Calculated properties

r²SCAN+rVV10 run on Ag2CuSbO4 in P1 finished: ρ = 7.50 g/cm^3, energy relative to competing phases = 46 meV atom⁻¹, cohesive energy (E_coh) = 3.98 eV atom⁻¹, electronic DOS g(E_F) = 0.19 per eV per atom
r2SCAN meta-GGA run on Cu3VO6 in C2/m finished: ρ = 5.30 g/cm^3, energy relative to competing phases = 54 meV atom⁻¹, cohesive energy (E_coh) = 4.63 eV atom⁻¹
r2SCAN meta-GGA run on BeGeN2 in Pmc21 finished: ρ = 4.96 g/cm^3, cohesive energy (E_coh) = 5.08 eV atom⁻¹
r²SCAN+rVV10 run on Ag2CuO(SeO3) in P-1 finished: ρ = 6.14 g/cm^3, energy relative to competing phases = 95 meV atom⁻¹, cohesive energy (E_coh) = 3.62 eV atom⁻¹, electronic DOS g(E_F) = 0.11 per eV per atom